compound & system & method & remark & result \\
\hline
amorphous InGaZnO_x (In/Ga/Zn molar ratio 4/1/1) & In atom (bonded to 6 O; 3.58 Å from the defect) at an O vacancy holding two H (charge 0; as two H on metals; the missing O was bonded to 3 In and 1 Zn; nearest metals In at 2.1 Å, In at 2.1 Å, In at 2.1 Å, In at 3.3 Å and In at 3.8 Å) & r²SCAN & not checked against measurements; a learned potential made the glass; includes a lasting rearrangement of the glass; with the core hole its sign may differ & initial-state In 1s core-level shift (CLS) from the mean In binding energy in the defect-free film -0.24 eV; initial-state In 1s core-level binding energy shift relative to the same atom in the defect-free structure -0.10 eV \\
amorphous InGaZnO_x (In/Ga/Zn molar ratio 3/1/1) & In atom (neighbours O at 2.07, 2.10, 2.14, 2.18, 2.19 and 2.29 Å; nearest metal Ga at 3.06 Å), defect-free, melt-quenched sample 1 & r²SCAN & not checked against measurements; a learned potential made the glass & initial-state In 1s core-level shift (CLS) from the mean In binding energy in the defect-free film -0.40 eV \\
amorphous InGaZnO_x (In/Ga/Zn molar ratio 1/4/1) & In atom (bonded to 5 O; 2.66 Å from the defect) at interstitial H (charge +1; as a hydroxyl; nearest metals Ga at 2.4 Å, Ga at 2.5 Å, Ga at 2.6 Å, Ga at 2.6 Å and In at 2.7 Å) & r²SCAN & not checked against measurements; a learned potential made the glass; without the cell's charged background, about 0.2 eV higher per unit of positive charge; with the core hole its sign may differ & initial-state In 1s core-level shift (CLS) from the mean In binding energy in the defect-free film 0.20 eV; initial-state In 1s core-level binding energy shift relative to the same atom in the defect-free structure 0.18 eV \\
InGaZnO$_{4}$ quenched into the amorphous state at 3 K ps⁻¹ & In atom (bonded to 6 O; 3.96 Å from the defect) at an O vacancy (charge +2; the missing O was bonded to 2 Ga and 2 Zn; nearest metals Ga at 2.1 Å, Zn at 2.2 Å, Zn at 2.3 Å, Ga at 2.3 Å and In at 3.4 Å) & r²SCAN & not checked against measurements; a learned potential made the glass; without the cell's charged background, about 0.2 eV higher per unit of positive charge; with the core hole its sign may differ & initial-state In 1s core-level shift (CLS) from the mean In binding energy in the defect-free film 0.09 eV; initial-state In 1s core-level binding energy shift relative to the same atom in the defect-free structure 0.48 eV \\
amorphous In-Ga-Zn oxide (In:Ga:Zn = 1:1:4) & In atom (bonded to 6 O; 3.30 Å from the defect) at interstitial H (charge +1; as a hydroxyl; nearest metals Zn at 2.5 Å, In at 2.6 Å, Ga at 2.7 Å, In at 2.8 Å and Zn at 2.9 Å) & r²SCAN & not checked against measurements; a learned potential made the glass; without the cell's charged background, about 0.2 eV higher per unit of positive charge; with the core hole its sign may differ & initial-state In 1s core-level shift (CLS) from the mean In binding energy in the defect-free film -0.05 eV; initial-state In 1s core-level binding energy shift relative to the same atom in the defect-free structure 0.07 eV \\
amorphous indium-zinc oxide (1:5 In:Zn) & In atom (bonded to 4 O; to 5 O without the defect; 2.13 Å from the defect) at an O vacancy (charge +2; the missing O was bonded to 3 In; nearest metals In at 2.1 Å, In at 2.3 Å, In at 2.9 Å, Zn at 2.9 Å and Zn at 3.1 Å) & r²SCAN & not checked against measurements; a learned potential made the glass; includes a lasting rearrangement of the glass; without the cell's charged background, about 0.2 eV higher per unit of positive charge; with the core hole its sign may differ & initial-state In 1s core-level shift (CLS) from the mean In binding energy in the defect-free film 0.04 eV; initial-state In 1s core-level binding energy shift relative to the same atom in the defect-free structure -0.09 eV \\
amorphous InGaZnO_x (In/Ga/Zn molar ratio 4/2/3) & In atom (bonded to 6 O; 3.03 Å from the defect) at interstitial H (charge +1; as a hydroxyl; nearest metals Zn at 2.3 Å, Zn at 2.4 Å, Zn at 2.4 Å, In at 2.5 Å and Ga at 3.0 Å) & r²SCAN & not checked against measurements; a learned potential made the glass; without the cell's charged background, about 0.2 eV higher per unit of positive charge; with the core hole its sign may differ & initial-state In 1s core-level shift (CLS) from the mean In binding energy in the defect-free film 0.07 eV; initial-state In 1s core-level binding energy shift relative to the same atom in the defect-free structure 0.04 eV \\
amorphous indium-zinc oxide (5:1 In:Zn) & In atom (bonded to 5 O; 2.72 Å from the defect) at interstitial H (charge -1; as H on metal; nearest metals In at 1.9 Å, In at 2.0 Å, In at 2.7 Å, In at 2.9 Å and In at 3.4 Å) & r²SCAN & not checked against measurements; a learned potential made the glass; usually not the lowest form at this charge; includes a lasting rearrangement of the glass; without the cell's charged background, about 0.2 eV higher per unit of positive charge; with the core hole its sign may differ & initial-state In 1s core-level shift (CLS) from the mean In binding energy in the defect-free film 0.32 eV; initial-state In 1s core-level binding energy shift relative to the same atom in the defect-free structure 0.27 eV \\
amorphous In-Ga oxide (In:Ga = 1:5) & In atom (bonded to 6 O; 3.97 Å from the defect) at an O vacancy (charge 0; the missing O was bonded to 3 Ga; nearest metals Ga at 1.4 Å, Ga at 1.5 Å, Ga at 2.3 Å, Ga at 2.7 Å and Ga at 3.4 Å) & r²SCAN & not checked against measurements; a learned potential made the glass; includes a lasting rearrangement of the glass; with the core hole its sign may differ & initial-state In 1s core-level shift (CLS) from the mean In binding energy in the defect-free film -0.39 eV; initial-state In 1s core-level binding energy shift relative to the same atom in the defect-free structure 0.19 eV \\
amorphous In-Ga-Zn oxide (In:Ga:Zn = 5:1:6) & In atom (bonded to 6 O; 3.51 Å from the defect) at an O vacancy holding two H (charge 0; as two H on metals; the missing O was bonded to 1 In, 1 Ga and 1 Zn; nearest metals Zn at 1.9 Å, Ga at 1.9 Å, In at 2.3 Å, Zn at 3.4 Å and Zn at 3.5 Å) & r²SCAN & not checked against measurements; a learned potential made the glass; with the core hole its sign may differ & initial-state In 1s core-level shift (CLS) from the mean In binding energy in the defect-free film -0.38 eV; initial-state In 1s core-level binding energy shift relative to the same atom in the defect-free structure -0.17 eV \\
amorphous InGaZnO_x (In/Ga/Zn molar ratio 2/1/1) & In atom (bonded to 5 O; 2.58 Å from the defect) at an O vacancy holding two H (charge +2; as one H on metal and a hydroxyl; the missing O was bonded to 4 In; nearest metals In at 2.0 Å, In at 2.3 Å, In at 2.4 Å, In at 2.7 Å and In at 3.6 Å) & r²SCAN & not checked against measurements; a learned potential made the glass; without the cell's charged background, about 0.2 eV higher per unit of positive charge; with the core hole its sign may differ & initial-state In 1s core-level shift (CLS) from the mean In binding energy in the defect-free film -0.21 eV; initial-state In 1s core-level binding energy shift relative to the same atom in the defect-free structure 0.22 eV \\
amorphous indium-gallium oxide (3:1 In:Ga) & In atom (bonded to 6 O; 3.64 Å from the defect) at an O vacancy holding two H (charge +2; as one H on metal and a hydroxyl; the missing O was bonded to 1 In and 2 Ga; nearest metals In at 1.8 Å, Ga at 1.8 Å, Ga at 2.7 Å, Ga at 2.9 Å and Ga at 3.5 Å) & r²SCAN & not checked against measurements; a learned potential made the glass; without the cell's charged background, about 0.2 eV higher per unit of positive charge; with the core hole its sign may differ & initial-state In 1s core-level shift (CLS) from the mean In binding energy in the defect-free film 0.23 eV; initial-state In 1s core-level binding energy shift relative to the same atom in the defect-free structure 0.47 eV \\